Simulation summary

| crystal | symmetry | case | functional | remark | result |
|---|---|---|---|---|---|
| Ta4N3 | I4/mmm | interstitial zinc diffusion, rock-salt (B1) derivative with ordered vacancies | r2SCAN | - | QTAIM (Bader) net atomic charge of Zn at the saddle point -0.70 e; local magnetic moment on Zn in the transition state 0 μ_B; defect relaxation volume in the saddle-point configuration 17.5 Å^3; closest Zn-Ta contact in the saddle-point configuration 2.20 angstrom; closest Zn-N contact in the saddle-point configuration 2.74 angstrom |
| partially F-terminated AlN(0001) (three F to every four top Al atoms) | - | Zn atom (in C2H5Zn; bonded to C, and to 3 F of the surface) of reacted ZnEt2 (split into C2H5Zn (on F) and C2H5 (on Al)), adsorbate coverage of 1.00 per nm² | r²SCAN on r²SCAN+rVV10 geometries | the slab has an unscreened polarization field; other products may be lower | net Bader charge of the zinc atom in the ground state 1.09 e; QTAIM charge of Zn in the presence of the core hole, including the hole's charge 1.67 e; increase in the adsorbate's Bader electron population with the core hole (an overestimate of the charge transfer) 0.15 |
| divanadium nitride | P-31m | zinc incorporated on the nitrogen sublattice, most stable of the symmetry-inequivalent sites | r2SCAN | - | Bader charge on Zn -1.14 e; Zn magnetic moment 0 μ_B; relaxation volume 14.5 Å^3; closest Zn-V contact 2.29 angstrom; closest Zn-N contact 2.89 angstrom |